When trigonal CrMnO6Ti [P312] is calculated with r2SCAN (remark: not the ground state; doubtful: the cell's symmetry or starting geometry may have kept it from a lower structure), the electronic density of states near the Fermi level (within about 0.2 eV) is 0.375 states/eV per atom.

When ThSi2-type yttrium disilicide [I4_1/amd] (under biaxial strain of +1% in the (110) plane) is calculated with LDA, the electronic density of states near the Fermi level (within about 0.2 eV) is 0.383 states/eV per atom, the E_strained − E_unstrained is 2.134 meV atom⁻¹ and the ⟨σ∥⟩ (tension positive) is 1.941 GPa.

When tetragonal Cu3Ti2 [I4/mmm] (under biaxial strain of -1% in the (001) plane) is calculated with HISS (remark: doubtful: the cells may be in different spin or electronic states, so their differences needn't come from the stated change), the electronic density of states near the Fermi level (within about 0.2 eV) is 0.359 states/eV per atom, the spin polarisation of the electronic states near the Fermi level is -12.45 % and the maximum local spin moment is 0.706 Bohr magnetons.

We ran v2-sregTM on tetragonal Co2Si2Zr [I4/mmm] (under biaxial strain of +3% in the (100) plane) and found that its electronic density of states near the Fermi level (within about 0.2 eV) is 0.485 states/eV per atom.

We ran MS-B86bl on monoclinic Ag8TaZr [C2/m] and found that its electronic density of states near the Fermi level (within about 0.2 eV) is 0.429 states/eV per atom.

When cubic niobium(IV) oxide [Fm-3m] is calculated with HSE06, the electronic density of states near the Fermi level (within about 0.2 eV) is 0.854 states/eV per atom, the average vF is 2.400 10⁵ m/s and the ΔE relative to I41/a is 352.3 meV atom⁻¹.

We ran HSE06 on tetragonal AlMnRh2 [P4/mmm] and found that its electronic density of states near the Fermi level (within about 0.2 eV) is 0.248 states/eV per atom, its spin polarisation of the electronic states near the Fermi level is 3.00 % and its maximum local spin moment is 4.241 Bohr magnetons.

We ran GAM on rhombohedral Hf2N5NbTi2 [R-3m] and found that its electronic density of states near the Fermi level (within about 0.2 eV) is 0.376 states/eV per atom.

We ran HSE06 on Na2Hg2CaBi2 [R-3m] and found that its electronic density of states near the Fermi level (within about 0.2 eV) is 0.290 states/eV per atom.

We ran LAK on cubic Co7Sn [Fm-3m] (remark: doubtful) and found that its electronic density of states near the Fermi level (within about 0.2 eV) is 0.665 states/eV per atom.

We ran optB88-vdW on orthorhombic FeGeMn [Pmmn] (under biaxial strain of +2.4% in the (001) plane) and found that its electronic density of states near the Fermi level (within about 0.2 eV) is 0.580 states/eV per atom, its spin polarisation of the electronic states near the Fermi level is -43.65 % and its maximum local spin moment is 2.848 Bohr magnetons.

When hexagonal GeNi3SiTi [P-6m2] is calculated with LDA, the electronic density of states near the Fermi level (within about 0.2 eV) is 0.717 states/eV per atom.

We ran AM05 on hexagonal CuO2V [P6_3/mmc] (constrained to the ScCuO2 lattice) and found that its electronic density of states near the Fermi level (within about 0.2 eV) is 1.120 states/eV per atom, its spin polarisation of the electronic states near the Fermi level is 100 % and its maximum local spin moment is 1.894 Bohr magnetons.

We ran r2SCAN on rhombohedral AgAl4IrNi2 [R-3m] and found that its electronic density of states near the Fermi level (within about 0.2 eV) is 0.328 states/eV per atom, its GH is 67.19 GPa, its Hill Young's modulus EH is 178.2 GPa, its elastic stiffness coefficient c11 is 289.2 GPa, its elastic stiffness coefficient c12 is 127.6 GPa and its elastic stiffness coefficient c13 is 103.8 GPa.

We ran LDA on trigonal Au3CoSn4 [P-3m1] and found that its electronic density of states near the Fermi level (within about 0.2 eV) is 0.423 states/eV per atom.

When orthorhombic In3SSe2 [Immm] is calculated with r2SCAN, the electronic density of states near the Fermi level (within about 0.2 eV) is 0.412 states/eV per atom.

When monoclinic PtSe6Ti2 [C2/m] (at 6 gigapascals) is calculated with LDA, the electronic density of states near the Fermi level (within about 0.2 eV) is 0.304 states/eV per atom.

When C11b PdTi2 (under +2.25% shear between [100] and [001]) is calculated with LAK, the electronic density of states near the Fermi level (within about 0.2 eV) is 0.583 states/eV per atom and the average vF is 4.559 10⁵ m/s.

We ran MS-B86bl on tetragonal AlW4 [I4/m] and found that its electronic density of states near the Fermi level (within about 0.2 eV) is 0.478 states/eV per atom.

We ran SCAN+rVV10 on tetragonal LaMn2Sn2 [I4/mmm] and found that its electronic density of states near the Fermi level (within about 0.2 eV) is 0.590 states/eV per atom and its maximum local spin moment is 3.801 Bohr magnetons.

We ran r2SCAN on PdNi2CuIn6 [Pm] and found that its electronic density of states near the Fermi level (within about 0.2 eV) is 0.244 states/eV per atom.

We ran LDA on tetragonal As2In3P [P4/mmm] and found that its electronic density of states near the Fermi level (within about 0.2 eV) is 0.434 states/eV per atom.

When trigonal Cd2Mg3Pd4 [P-3m1] (constrained to the Mg3Pd4In2 lattice) is calculated with LAK, the electronic density of states near the Fermi level (within about 0.2 eV) is 0.332 states/eV per atom.

We ran PBEsol on cubic barium bismuth oxide [Pm-3m] (at 2 gigapascals) and found that its electronic density of states near the Fermi level (within about 0.2 eV) is 0.159 states/eV per atom.

When orthorhombic Hf3Ru2Ti [Amm2] is calculated with PBEsol+SOC, the electronic density of states near the Fermi level (within about 0.2 eV) is 0.978 states/eV per atom.

We ran MS0 on rhombohedral PSe2Sn2 [R-3m] (+0.8% [11-20] uniaxial strain) and found that its electronic density of states near the Fermi level (within about 0.2 eV) is 0.221 states/eV per atom.

When A15 Ta3Au [Pm-3n] (-3% biaxial strain in the (111) plane) is calculated with OFR2, the electronic density of states near the Fermi level (within about 0.2 eV) is 1.286 states/eV per atom.

We ran vdW-DF3-opt1 on tetragonal Au5BiNi [P4/mmm] and found that its electronic density of states near the Fermi level (within about 0.2 eV) is 0.518 states/eV per atom.

When monoclinic HgMg2Sn2Te5 [Cm] is calculated with HSE06, the electronic density of states near the Fermi level (within about 0.2 eV) is 0.189 states/eV per atom.

We ran PBEsol on orthorhombic CSiSnTa [Pmm2] (constrained to the PbSiCSn lattice) (remark: doubtful) and found that its electronic density of states near the Fermi level (within about 0.2 eV) is 0.848 states/eV per atom.

We ran r2SCAN on tetragonal OScSn [P4/nmm] and found that its electronic density of states near the Fermi level (within about 0.2 eV) is 0.222 states/eV per atom.

We ran GFN1-xTB (tight binding) on W3S2 [I4/mmm] and found that its electronic density of states near the Fermi level (within about 0.2 eV) is 0.701 states/eV per atom.